Formula, Symmetry, Functional, Result
In3CrCl6, R-3c, hybrid DFT (HSE06), computed band gap 2.19 eV
TiO, Pmm2, r2SCAN+U, computed band gap 0.00 eV
tetragonal MnRh3Zn4 intermetallic, P4/mmm, DFT (r2SCAN), magnetisation 0.43 T; spin polarisation at Fermi level 1 %
orthorhombic Sr2Ni2In intermetallic, Immm, DFT (r2SCAN), permittivity at 633 nm (ε1) -4.2; permittivity at 633 nm (ε2) 15